Compound, System, Functional, Remark, Shortest bond length Au-Au [Å], Longest bond length Au-Au [Å], Bond length Au-Al (to the adsorbate) [Å]
pristine gold (111) substrate, "surface Au atom (bonded to 9 Au, and to Al of the adsorbate; 0.1 Å above the adsorbate-free surface's top heavy atom; one of 2 alike) beside the adsorbed product of the step AlMe3 → AlMe2* + Me*, θ = 0.86 nm⁻²", r2SCAN+rVV10, the real surface's full reconstruction is left out; the product may have lower forms, 2.89, 2.99, 2.60